Formula	Space group	Method	Volume [Å³ per atom]
MnTiVO4	Cm	DFT (PBEsol)	10.2